With HSE, we obtain for Pb8Zn(BO3)6 (R-3, no. 148) a theoretical band gap of 4.01 eV.
Calculations on CuCd2InS4 (I-42m, no. 121) with HSE yield a theoretical band gap of 1.46 eV.
Calculations on cubic perovskite PbGeO3 with HSE yield a theoretical band gap of 0.86 eV. In the lab, PbGeO3 (phase not stated) shows an optical gap of 3.94 eV (powder, nanostructure, flower-like microstructures of nanorods 100-300 nm wide, optical absorption edge).
Calculations on Ba4InNb3O12 (Im-3m, no. 229) with HSE yield a theoretical band gap of 0.00 eV.